1. α-quartz silica in P3$_2$21, B incorporated on the Si sublattice next to an interstitial Cu atom, charge -1, spin 1/2, about C2 symmetry, nucleus: O with 2 Si at 1.59 to 1.65 Å, 3.57 Å from the atom with the most spin, mean of 2 alike: HSE06 (remark: this charge is never the stable one) isotropic ¹⁷O hyperfine constant A$_{iso}$ -10.8 MHz, uniaxial hyperfine constant b of the oxygen-17 nucleus (A∥ = a + 2b) -1.82 MHz, ¹⁷O quadrupole coupling constant -5.48 MHz, asymmetry parameter η 0.41, net unpaired spin inside the atomic Voronoi polyhedron 0.012 electrons, integrated s spin density inside the atomic PAW sphere 0.001 electrons
2. monoclinic HfO2 in P21/c, interstitial Li, charge 0, spin 1/2, about C1 symmetry, nucleus: O with 4 Hf at 2.12 to 2.28 Å, 2.13 Å from the atom with the most spin: HSE06 (remark: this charge is never the stable one) isotropic ¹⁷O hyperfine constant A$_{iso}$ -2.11 MHz, uniaxial hyperfine constant b of the oxygen-17 nucleus (A∥ = a + 2b) -7.08 MHz, ¹⁷O quadrupole coupling constant -0.60 MHz, asymmetry parameter η 0.39, net unpaired spin inside the atomic Voronoi polyhedron 0.088 electrons, atomic p spin population ρ$_p$ (PAW sphere) 0.019 electrons